Simulation summary

Formula, Case, Functional, Remark, Core-level O 1s binding-energy shift (relative to its element's mean in the defect-free film) [eV]
amorphous InGaZnO4, "O atom (of a hydroxyl; neighbours Ga at 1.89 Å (which has 5 O), In at 2.09 Å (5 O); H at 1.013 Å; 1.01 Å from the defect) at an O vacancy holding two H (charge +2; as one H on metal and a hydroxyl; the missing O was bonded to 2 In and 1 Zn; nearest metals In at 2.0 Å, In at 2.3 Å, Zn at 2.7 Å, Ga at 3.4 Å and Ga at 3.6 Å)", r2SCAN ΔSCF, "a learned potential made the glass; the structure isn't a minimum in HSE06; without the cell's charged background, about 0.2 eV higher per unit of positive charge", 1.08